Compound  Space group  Case  Theory  Remark  295 K resistivity of a square nanowire, 5 nm × 5 nm cross-section [μΩ-cm]  295 K resistivity of a square nanowire, 10 nm × 10 nm cross-section [μΩ-cm]  295 K resistivity of a square nanowire, 20 nm × 20 nm cross-section [μΩ-cm]
orthorhombic Ir₃Li  No. 44  (001) top surface, current in that plane and perpendicular to [100], single crystal with fully diffuse surfaces  r2SCAN + a Boltzmann size-effect model  not checked against measurements; its bulk resistivity comes from a calculation that missed its lab check  42.6  32.9  27.8
CoPtO2  R-3m  (11-20) top surface, current in that plane and perpendicular to [1-100], single crystal with fully diffuse surfaces  r2SCAN + a Boltzmann size-effect model  not checked against measurements; its bulk resistivity comes from a calculation that missed its lab check  147000  75300  39600